| crystal | space group | system | experimental value | theory | remark | bulk modulus [GPa] |
|---|---|---|---|---|---|---|
| Au₂Ti₂C | R-3m, rhombohedral | - | - | DFT-PBEsol | - | 169 |
| NaCl-type InSb | - | at 1 GPa | InSb (zincblende, F-43m) at ambient pressure: bulk modulus 47.4 GPa | MACE-MPA-0 (machine-learned potential) | - | 52 |
| Ni₄FeV | Cmmm, orthorhombic | - | - | DFT (r2SCAN) | doubtful | 203 |
| Pd₅CoFe | R3m, rhombohedral | - | - | PET-OMat-S (machine-learned potential) | - | 156 |
| Ti₂Si | I4/mcm, tetragonal | on the lattice of Ti2Ge | - | DFT-PBEsol | - | 124 |
| Cu₂RbCsSbP | P-3m1, trigonal | - | - | DFT-PBEsol | - | 38 |
| Ni3Cu3Ga2 | Pmmm | - | - | hybrid DFT (HSE06) | - | 159 |
| Hf4ZrRh | P4/mmm | - | - | PET-OMAD-S (machine-learned potential) | - | 103 |
| In₂Ru | I4/mcm, tetragonal | on the lattice of RuSn2 | - | PET-MAD-S 1.6 (machine-learned potential) | doubtful | 162 |
| B₃Al₃As₂Sb₄ | P3m1, trigonal | - | - | DFT (r2SCAN) | - | 70 |
| Ni₂Pt₂GeSi | P4mm, tetragonal | - | - | hybrid DFT (HSE06) | - | 219 |
| Li₃RhLa₄ | Pmm2, orthorhombic | - | - | PET-MAD-S 1.6 (machine-learned potential) | doubtful: it relaxed to a cell whose proportions differ from the given one's by over 8% | 31 |
| Ni₄Sr₂Si₃ | I-4m2, tetragonal | - | - | PET-OMat-S (machine-learned potential) | - | 86 |
| Cu3Sb | Pm-3m | - | - | DFT-PBEsol | - | 127 |
| TiRu₄Mo₃ | I4/mmm, tetragonal | - | - | hybrid DFT (HSE06) | - | 281 |
| B2 RuV | Pm-3m, cubic | - | - | hybrid DFT (HSE06) | - | 288 |